Calculated properties

According to r2SCAN+rVV10//rev-vdW-DF2, IrO2* dissociation to IrO* + O* at the (100) surface of iridium (remark: the same calculation in rev-vdW-DF2 missed its lab check) has a barrier height from the adsorbed reactant to the transition state of 0.39 eV. According to r2SCAN on HSE06 geometries, Ba_Zr in baddeleyite (ZrO2) (charge -1, spin 1/2, about C1 symmetry, nucleus: Zr with 7 O at 2.02 to 2.35 Å, 2.14 Å from the atom with the most spin) (remark: this charge is never the stable one; the isotropic part lacks core polarization; in a test radical the isotropic part was over 25% off the all-electron value) has a ⁹¹Zr dipolar hyperfine term T (A∥ = a_iso + 2T) of -2.25 MHz. At the DFT-HSE06 level, Ti_Si-Cl_C in 4H-SiC (4H polytype, charge +2, spin 1/2, on the quasi-cubic site of C and the quasi-cubic site of Si, about Cs symmetry, nucleus: C with 3 Si at 1.83 to 1.88 Å and 1 Ti at 1.96 Å, 1.96 Å from the atom with the most spin) shows a ¹³C hyperfine A-tensor eigenvalue closest to zero of -7.56 MHz, a ¹³C hyperfine principal value A_2 (intermediate in magnitude) of -9.21 MHz, a largest-magnitude principal value of the ¹³C hyperfine tensor of -10.6 MHz and a core spin-polarisation contribution to the ¹³C Fermi contact term of 2.92 MHz. At the DFT-r2SCAN level, Mg segregant at the Al-terminated Ir(111)/α-Al2O3(0001) coincidence interface (solute replacing the most compressed Ir atom, one per 0.77 nm², 3:1 surface-cell coincidence, 30° rotation, strain on Al2O3 -1.1% and -1.1%) (remark: not checked against measurements; an idealized interface, with no sites tried inside the Al2O3; the cell's two interfaces act on each other across the thin layer) shows an E_seg vs. substitutional solute in bulk Ir (E_seg < 0: segregation favored) of -0.56 eV. At the RPBE//rev-vdW-DF2 level, the reaction RuH2(PF3)4* → RuH2(PF3)3* + PF3* on Al/Ru-terminated RuAl(110) (remark: a pose with a barely broken bond is lower; only an estimate, as no saddle converged; the reactant is unbound in this method, so this means little) shows a barrier height from the adsorbed reactant to the transition state of 0.53 eV. According to DFT-r2SCAN, S on O's site next to a vacancy of O in monoclinic HfO2 (P21/c) (charge -2, on the O site with 3 Hf at 2.04 to 2.14 Å, atom: S with 4 Hf at 2.39 to 2.50 Å and 6 O at 2.54 to 3.04 Å, part of the defect) has a ground-state partial charge on sulfur from Bader analysis of -1.34 e. At the DFT-r2SCAN level, an excess carbon atom in a-Ta36Si14N50 (in one cell, at the most stable site, with nearby atoms Si 1.84, Ta 2.16, Ta 2.19, Ta 2.19, Ta 2.25 Å away) (remark: a most stable site has a host atom moved to another place, and a lower one may have been missed; a learned potential made the glass) shows a lowest of the three C vibrational frequencies with host atoms fixed of 478 cm⁻¹, an intermediate of the three vibrational eigenfrequencies of the C atom in a static host of 637 cm⁻¹ and a C vibrational frequency (frozen host, highest of three modes) of 813 cm⁻¹. At the optB88-vdW//rev-vdW-DF2 level, adsorbed HCHO on the ruthenium (0001) surface already bearing 1.9 methylcyclopentadienyl groups per square nanometer (surface cell area 1.59 nm²) (remark: the same calculation in rev-vdW-DF2 missed its lab check on clean surfaces) shows a surface binding energy of the adsorbate, E_b (negative if bound) of -1.34 eV.